DD-r2SCAN + one-dimensional multiphonon theory with HSE06 coupling gives Cu at the Cd position in CdTe (cadmium telluride) (net spin 1 μB at charge 0 and 0 μB at charge -1) (remark: from an extrapolated curve; such values missed their lab check badly, and real capture can be far faster) a hole trapping cross-section at room temperature, direct multiphonon mechanism, trap charge -1 before capture of 9.1e-16 cm².